{"compound": "one S atom on free-standing pristine monolayer 1H-MoS2", "system": "at the transition state for passing through", "method": "HSE06-D3(BJ) on r2SCAN+rVV10 geometries", "remark": "bonds of the sheet break open; the guest pulls one of the sheet's atoms from its place; changing places with one of the sheet's atoms may be far easier", "calculated Γ-point band gap (81-atom sheet supercell) [eV]": 1.30}